First-principles data

Q: What does rev-vdW-DF2 give for the dissociation of adsorbed CH3OH into adsorbed CH3O and H on N(CH3)2-precovered Mo(110) (4.5 N(CH3)2 per nm²) (surface cell area 1.12 nm²) (remark: the layer rearranges into a higher form than its reference, and a lower one may exist)?
A: The dTS(O-H), breaking bond is 1.15 Å, the abs(ν_imag) at the TS, rigid slab is 773 cm⁻¹, the total net Bader charge of the adsorbed species in the TS geometry is -0.36 e and the ZPE difference between transition state and initial state is -0.16 eV.

Q: What does r2SCAN+rVV10 give for cation–anion codoped Pca2₁ HfO2 (Sc on 6.25% of cation sites, H on 3.12% of anion sites) (zero pressure, single Hf30Sc2O62H2 SQS realization, uniform (no nucleation or domain walls) switching through the tetragonal phase)?
A: The mean anion displacement between the two polarization states, relative to the cations is 0.564 Å and the mean effective charge of an anion over its switching displacement is -1.88 e.